rock-salt RbF (Fm-3m) was studied in PBE, where its static dielectric constant ε$_{0}$ equals 7.3. Experimentally, it has a static permittivity of 6.48 (290 K). In2 La1 O6 Y1 (P3m1) (P = 9 GPa) was studied in rSCAN, where its hole conductivity effective mass (directional harmonic mean) equals 3.809 m0. Ag1 Au1 Se1 (Cmcm) (at the lattice parameters of AgAuS) was studied in PBEsol (remark: doubtful: the gap is so narrow that the bands may be crossed or inverted), where its calculated E$_{g}$ (direct) equals 0.036 eV. KPrH2 (P-3m1) was studied in MACE-MPA-0 (machine-learned potential), where its lowest optical phonon frequency at Γ (imaginary shown as negative) equals -43.20 cm⁻¹. In1 N3 Sc2 (Immm) (biaxially strained by -2.4% in the (001) plane) was studied in PBEsol (remark: without LO-TO splitting), where its top zone-centre optical mode equals 578 cm⁻¹. O3 Sn1 Zn1 (R3c) (biaxially strained by -1.2% in the (0001) plane) was studied in PBE, where its calculated E$_{g}$ (direct) equals 1.102 eV. When unstrained O3 Sn1 Zn1 (R3c) is measured, the band gap is 3.4 eV. Within PBE, a sheet of WMoS4 (-0.75% uniaxial strain in its plane, at right angles to a shortest lattice vector) is found to have a calculated E$_{g}$ of 1.73 eV. CsCl-type CsBr (P = 3 GPa) was studied in PET-OMAD-S (machine-learned potential), where its cell volume per atom equals 33.2 Å^3/atom.